Calculated properties

* monoclinic ordered In<sub>0.875</sub>Ga<sub>0.125</sub>As in Pm, No. 6, -0.75% biaxial strain in the (001) plane: DFT (LDA) energy relative to the unstrained cell 1.254 meV/atom, mean in-plane stress, positive in tension -0.970 GPa